We ran PBEsol on Si: silicon with 3 P added and 4 Si removed, in charge state +1, structure 4ed56d and found that its E_rel (start = 0) is -1.57 eV.